Calculations on SiMoN2Br4 (Amm2) with rev-vdW-DF2 yield a me* of 1.09 m₀.
Calculations on ordered Cd0.25Mg0.75O (P-4m2) with GGA-PBE yield a me* of 0.31 m₀.